Computed values

Within HSE06, a (111) film of TaH2 (about 10 Å thick) is found to have a theoretical band gap of 0.00 eV.
The (010) surface of Rb2TiBr4I2 (C2/m, monoclinic) (11.2-Å-thick slab) was studied in r2SCAN, where its theoretical band gap equals 1.51 eV.
Within PBEsol, the (110) surface of Sr3Ca4Zn (P4/mmm, tetragonal) (5.5-Å-thick slab) is found to have a theoretical band gap of 0.00 eV.
Within rMS-RPBEl, the (100) surface of LaY4As5 (C2/m, monoclinic) (11.9-Å-thick slab) (remark: doubtful: the gap is so narrow that the bands may be crossed or inverted) is found to have a theoretical band gap of 0.10 eV.
Within PBEsol, a (001) thin film of ZrIr4Sn6 (~10 Å thick, indexed on the ordered crystal's axes) is found to have a theoretical band gap of 0.00 eV.
ZrTi2SnSe8 (C2/m, monoclinic) was studied in HSE12s, where its theoretical band gap equals 0.00 eV.
The (100) surface of MgHfBi (P4/nmm, tetragonal) (8.7-Å-thick slab) was studied in vdW-DF3-opt1, where its theoretical band gap equals 0.00 eV.
Within r2SCAN, B5P2AsSb2 (R3m, rhombohedral) is found to have a theoretical band gap of 0.54 eV.
Within HSE06, a (11-20) thin film of ScTlGeCl6 (~10 Å thick, indexed on the ordered crystal's axes) is found to have a theoretical band gap of 4.15 eV.
Within HISS, Mn2Ge (P63/mmc, hexagonal) is found to have a theoretical band gap of 0.00 eV.
A (111) film of Pt (about 9 Å thick, with Pd for the outermost Pt) was studied in r2SCAN, where its theoretical band gap equals 0.00 eV.
Within r2SCAN, CrPtNi3 (C2/m) is found to have a theoretical band gap of 0.00 eV.